First-principles data

K₅HCl₄ (space group R3̄m, rhombohedral) by r²SCAN+rVV10 shifted to the HSE06 gap => direct-transition absorption onset at α = 1 × 10⁴ cm⁻¹ 5.38 eV, computed energy difference ΔE (absorption onset minus band gap) 0.69 eV, direct-transition absorption onset at α = 10 × 10⁴ cm⁻¹ 5.45 eV, α at 589 nm (direct transitions only) 0.00 per μm, ideal solar cell efficiency for a 0.5 μm thick absorber with direct absorption only 0.0 %